WC run on PbGe3SSe3 (Cm) finished: volume = 23 Å³/atom
HISS run on Cr3Sn (Pm-3n) finished: volume = 13 Å³/atom
SevenNet-0+D3(BJ) (machine-learned potential) run on AgF2H(11-20) surface (R-3m), 7.4 Å thick layer finished: surface energy = 0.3 J/m2
GGA-PBEsol run on In4Al4S7I (P1), pair arrangement: intermediate finished: density of states within about 0.4 eV of the Fermi level = 0.086 states/eV per atom
SCAN run on A15 chromium finished: density of states within about 0.4 eV of the Fermi level = 0.667 states/eV per atom
r²SCAN run on SrAgZn2In(100) surface (Imm2), 8.6 Å thick layer finished: theoretical band gap = 0.0 eV
GGA-PBEsol run on Si8CGe7 (Pmm2), Ga substituting for Si (site 4 of 6), 1 in 16 finished: density of states within about 0.4 eV of the Fermi level = 0.150 states/eV per atom
GGA-PBEsol run on InTeS (Cmcm), (100) surface, 7.8 Å film finished: mean distance to the nearest neighbour = 2.649 Å, distance between the film's outermost nuclei = 6.165 Å, shortest distance between two atoms = 2.505 Å
r²SCAN run on Zr3In2Al (P4/mmm), Sn substituting for Al, 1 in 4 finished: lattice constant a = 3.112 Å, lattice constant c = 13.17 Å, mean distance from the doped site to its 12 nearest neighbours = 3.052 Å, change in volume per atom = 1.060 %
r²SCAN run on ordered Hg0.5Zn0.5Se0.5Te0.5(100) surface (Pmn21), 4.3 Å thick layer finished: surface energy = 0.2 J/m2
GGA-PBEsol run on CoPtSi2(001) surface (P21), 14.1 Å thick layer finished: work function = 5.0 eV
HSEsol run on Ba2SeTe (Pmmn), (010) surface, 10.2 Å film (remark: doubtful: it includes the strain energy of another functional's geometry) finished: surface energy = 0.3 J/m2